Calculated properties

ZrSiO4 (space group Cmmm) by GW (G₀W₀@PBE) => calculated band gap 3.10 eV; vs measured: ZrSiO4 (phase not stated): band gap = 6.5 eV (approximate)